First-principles data

crystal & case & theory & result \\
\hline
gas-phase HI activation by RhCl(CO) through oxidative addition to yield RhHClI(CO) & - & ωB97X-D3(BJ) & Hirshfeld charge on the Rh in the first reactant 0.40 e; I-H distance (reacting bond in the second reactant) 1.61 Å; I-H Mayer bond order (reacting bond in the second reactant) 0.99; Hirshfeld charge on the I in the second reactant -0.06 e \\
gas-phase oxidative-addition reaction [Rh(acac)(CO)] + HCl → [RhH(acac)Cl(CO)] & acac: acetylacetonate & ωB97X-D3(BJ) & Hirshfeld charge on the Rh in the first reactant 0.26 e; Cl-H distance (reacting bond in the second reactant) 1.28 Å; Cl-H Mayer bond order (reacting bond in the second reactant) 0.99; Hirshfeld charge on the Cl in the second reactant -0.13 e \\